TiPt2Ga in Pmmn, no. 59, neutral gallium on the titanium site, 32-atom supercell, referenced to the pure elements / PBEsol / defect formation energy: 1.58 eV
TiMoC in R3m, Cr substituting for Mo (site 2 of 2), 1 in 8 / r2SCAN / ΔE_sub: 0.66 eV
Ta2P in I4/mcm, no. 140 / PBEsol / computed energy band gap: 0.00 eV
SrHOI in C2/m, no. 12, lanthanum-for-strontium substitution, 1/8 substitution / r2SCAN+D3(BJ) / net spin magnetic moment per cell: 1 μ_B / largest atomic spin magnetic moment: 0.280 μ_B